[ωB97X-D3(BJ)] gas-phase ligand exchange between InF₃ and BCl₃ to form InClF₂ and BCl₂F: internuclear separation of the reacting In–F bond in the first reactant = 1.92 Å, Mayer bond order of the reacting In-F bond in the first reactant = 0.91, net charge on the In atom in reactant 1 by Hirshfeld partitioning = 0.99 e, reacting B-Cl bond distance in reactant 2 = 1.74 Å, Mayer bond order (MBO) of the reactive B–Cl bond in the second reactant = 1.33, q(B) (Hirshfeld, second reactant) = 0.16 e
[ωB97X-D3(BJ)] product-side complex on the gas-phase ligand-exchange pathway from NbF₅ + In(CH₃)₃ to Nb(CH₃)F₄ + In(CH₃)₂F, singlet spin state: In–F distance (bond formed in the reaction) = 2.19 Å, Mayer bond order of the new In–F bond made by the reaction = 0.27